Computed values

formula & symmetry & case & lab value & functional & remark & work function [eV] \\
\hline
tetragonal HfCoNiSi2 (100) & I-4m2 & 7.4 Å film & - & PBE+rVV10L & - & 4.53 \\
monoclinic TiMoAl6 (010) & C2/m & 5.7 Å film & - & rev-vdW-DF2 & - & 4.66 \\
monoclinic Ta3Ge5Si (001) & C2 & 13.5 Å film & - & r2SCAN & - & 4.55 \\
PtNiZn2 & - & (110) slab, about 9 Å thick ({101} on the underlying tetragonal axes) & - & r2SCAN & - & 4.92 \\
WSiC2 & R3m & (11-20) surface, 4.7 Å film & - & PBE & - & 4.60 \\
orthorhombic V2NbTa2C5 (001) & Immm & 7.7 Å film & - & r2SCAN & - & 4.11 \\
CsCl-type SiRu & Pm-3m & (110) surface, 4.1 Å film & - & RPBE & - & 4.66 \\
cubic Ta (110) & Im-3m & 14.1 Å film & work function 4.8 eV (bcc, single crystal, (110) face, thermionic emission) & PBE & - & 4.74 \\
tetragonal TiAu4 (110) & I4/m & 13.7 Å film & - & r2SCAN+rVV10 & - & 5.04 \\
Cu & - & (111) slab, about 10 Å thick, with Ni for the outermost Cu & - & r2SCAN & doubtful & 4.90 \\
GeBiSbTe4 & R3m & sheet, 2 layers & - & rev-vdW-DF2 & doubtful & 4.48 \\
orthorhombic ScVSi4 (110) & F222 & 8.4 Å film & - & PBE & - & 3.76 \\
tetragonal Zr4CP4 (100) & I4/mmm & 9.2 Å film & - & PBEsol & - & 4.44 \\
rhombohedral WTiC2 (10-10) & R-3m & 5.3 Å film & - & PBEsol & - & 4.26 \\
WMo2S2Se4 & - & neutral W-on-Se antisite (next to 1 Mo and 2 W) in a sheet, 27-atom cell & - & LDA & doubtful & 4.24 \\
Cu3Au-type MnNi3 (111) & - & 4.1 Å film & - & PBE & - & 4.70 \\
monoclinic HfTiSi2 (010) & P21/m & 3.7 Å film & - & r2SCAN & - & 4.20 \\
tetragonal YPd2Sb2 (100) & P4/nmm & 6.7 Å film & - & PBEsol & - & 3.97 \\
orthorhombic MnRuP2 (100) & Pmn21 & 8.9 Å film & - & PBEsol & doubtful & 4.81 \\
CsCl-type MgAu (110) & - & 9.2 Å film & - & PBE & - & 3.67 \\
Os4Cd3Si3 & C2/m & (100) surface, 7.0 Å film & - & PBEsol & - & 3.92 \\
CoAl5 & P2/m & (001) surface, 13.0 Å film & - & r2SCAN & - & 4.13 \\
CoCu & P63/mmc & (10-10) surface, 8.6 Å film & - & PBE & - & 4.79 \\
Ge2SbAlS5 & P3m1 & sheet, 2 layers & - & r2SCAN+rVV10 & doubtful & 4.15 \\
cubic CrSi (001) & P213 & 6.8 Å film & CrSi (P213): work function 3.47 eV (298 K) & LDA & doubtful & 4.63 \\
tetragonal Ti2NbN3 (001) & I4/mmm & 12.8 Å film & - & rVV10 & - & 3.47 \\
orthorhombic WNbO4 (010) & Cmmm & 7.0 Å film & - & PBEsol & - & 5.26 \\
GeBiSbSe4 & - & Sn substituting for Sb in a sheet, 1 in 4 & - & HSE06 & doubtful: the k-points may have missed a band edge, or a crossing of bands & 5.98 \\
PtCuSn2 & - & (10-10) slab, about 11 Å thick, with Si for the outermost Sn & - & PBE & - & 4.68 \\
trigonal TaNbSi (11-20) & P3m1 & 8.4 Å film & - & PBE & - & 4.18 \\
rhombohedral CdNiTiTe4 & R3m & free-standing 2D crystal, 1 layer & - & LDA & doubtful & 4.79 \\
MoPt2 & Immm & (010) surface, 9.8 Å film & - & PBE & - & 4.88 \\